Q: What does DFT-HSE06 give for substitutional nitrogen (N_O) with additional fluorine near the a-SiO₂/a-InGaZnO₄ heterointerface (d_int = 3.0 Å (in a-InGaZnO₄, from interface #1)) (remark: one site in one model; shallow levels aren't counted; includes a wider rearrangement of the stack; its depth differs with its charge)?
A: The stable charge with the Fermi level at the VBM of amorphous InGaZnO4 is 6 e and the stable charge with the Fermi level at the CBM of amorphous InGaZnO4 is -2 e.

Task: estimate the DFT-r2SCAN result for zinc substituting for aluminum near the interface of amorphous Al₂O₃ on amorphous InGaZnO₄ (0.4 Å from interface 2 in a-Al₂O₃, coordinated by 4 O) (remark: one site in one model; shallow levels aren't counted).
Answer: stable charge with the Fermi level at the VBM of amorphous InGaZnO4 0.00 e and stable charge with the Fermi level at the CBM of amorphous InGaZnO4 -1 e